Compound & System & Theory & Remark & Result \\
\hline
amorphous indium-zinc oxide (2:1 In:Zn) & O atom (of those within 4 Å) whose 1s level changes most at an O vacancy (charge 0) & LAK with a full core hole on r2SCAN geometries & such values missed their lab check; a learned potential made the glass; some sites may ionize in a larger cell; some sites aren't minima in HSE06; some sites include a lasting rearrangement of the glass & O K-edge XANES onset-energy shift relative to the defect-free host at the same atom, averaged over the 7 sites coordinated by 3 In -0.48 eV; chemical shift of the O K-edge NEXAFS onset from the same atom's defect-free value, mean across the 6 sites with 3 In and 1 Zn in the first coordination shell -0.13 eV; O K-edge XANES onset-energy shift relative to the defect-free host at the same atom, averaged over the 5 sites coordinated by 4 In -0.40 eV; change in centroid energy of an atom's O K-edge absorption on introducing the defect, average of 23 sites -0.10 eV; O K-edge XAS center-of-mass shift relative to the same atom with no defect (bottom of the range over 23 sites) -0.43 eV; highest value over 23 sites of the oxygen K-edge X-ray absorption centroid shift, referenced to the same atom without the defect 0.13 eV \\
InGaZnO4 (amorphous, low density, 5.53 g/cm³) & O atom (neighbours Zn at 2.01 Å (which has 4 O), Zn at 2.10 Å (4 O), In at 2.13 Å (4 O), In at 2.28 Å (6 O); 2.85 Å from the defect) at an O vacancy (charge 0; the missing O was bonded to 1 In, 1 Ga and 2 Zn; nearest metals Ga at 1.6 Å, Zn at 1.8 Å, In at 2.2 Å, Zn at 2.6 Å and Ga at 3.5 Å) & LAK with a full core hole on r2SCAN geometries & such values missed their lab check; a learned potential made the glass & change in oxygen K-edge X-ray absorption onset energy from that of the same atom without the defect -0.31 eV; O K-edge absorption centroid shift relative to the same atom without the defect -0.06 eV \\